Compound	Symmetry	System	Method	Remark	Result
CaCuAs	#194	(10$\bar{1}$2) surface plane, CuAs-terminated, with 2 Ca beneath	r2SCAN meta-GGA	-	electron work function 3.23 eV
Mg$_{3}$ZnSe$_{4}$	#215	(110) surface plane, Mg$_{2}$Se$_{2}$-terminated, with MgZnSe$_{2}$ beneath, from the bulk band edges	r2SCAN+rVV10	-	ionization potential 6.31 eV
Sn2O(CN2)	Pccn	interstitial N	r2SCAN with HSE06 band edges	-	ε(−/3−) − E$_{v}$ 0.94 eV; E$_{c}$ − ε(−/3−) 1.06 eV
ZnAlPSe	#160	point defect $\mathrm{F_{Se}}$	r2SCAN with HSE06 band edges	-	ZPL (h⁺ capture at q = -1) 1.64 eV; reorganisation energy λ for hole capture by a centre of charge -1 0.60 eV; average phonon energy for hole capture in charge state -1 23 meV; HR factor S, lower limit (h⁺ capture, charge state -1) 25.5; classical NMP hole-capture barrier (initial charge state -1) 0.46 eV; E$_{em}$ (radiative h⁺ capture, initial charge -1) 1.05 eV
In$_{3}$SbTe$_{2}$	#71	-	r2SCAN+rVV10	-	theoretical VBM–CBM gap 0.00 eV
WRu$_{7}$	#187	(10$\bar{1}$1) surface plane, terminated by 2 Ru, with 2 Ru and WRu beneath	r2SCAN meta-GGA	-	electron work function 4.52 eV
Cu$_{2}$AlBS$_{4}$	#82	point defect $\mathrm{Ni_{Cu}}$, Wyckoff position 2c at (0, 0.5, 0.25), growth conditions giving the defect its lowest formation energy	r2SCAN with HSE06 band edges	-	formation energy (charge +1, Fermi level at VBM) -0.24 eV; formation energy (charge 0, Fermi level at VBM) 0.45 eV; formation energy (charge -1, Fermi level at VBM) 2.63 eV
beta-Ga$_{2}$Se$_{3}$	-	point defect $\mathrm{Mg_{Ga}}$, 4a site (0, 0.09, 0), most favorable growth conditions for the defect	r2SCAN with HSE06 band edges	further charges may be stable	formation energy with the Fermi level at midgap 0.33 eV
Ag$_{3}$Hg$_{2}$In$_{3}$Te$_{8}$	#81	(110) surface plane, AgHg$_{2}$InTe$_{4}$-terminated, with Ag$_{2}$In$_{2}$Te$_{4}$ beneath and, on the other side, Ag$_{2}$In$_{2}$Te$_{4}$-terminated, with AgHg$_{2}$InTe$_{4}$ beneath	r2SCAN+rVV10	-	mean E$_{surf}$ 0.36 J/m2; directionally averaged mean tensile surface stress f 0.5 N/m
TiNb$_{4}$S$_{8}$	#194	(10$\bar{1}$0) surface plane, terminated by half a plane of Nb, with 2 S, 2 S, TiNb$_{2}$, 2 S, 2 S, 2 Nb and 2 S beneath	r2SCAN meta-GGA	-	isotropic surface stress f (tensile positive) 0.6 N/m
Tb$_{2}$MgGe$_{2}$	#127	(100) surface plane, terminated by half a plane of Mg, with Ge beneath	r2SCAN meta-GGA	-	isotropic surface stress f (tensile positive) 0.7 N/m
Ti$_{x}$Zr$_{1-x}$O$_{2}$ (x = 0.875)	#61	disordered solid solution	r2SCAN meta-GGA	-	average Ti–O nearest-neighbor distance 1.97 Å; average Zr–O nearest-neighbor distance 2.08 Å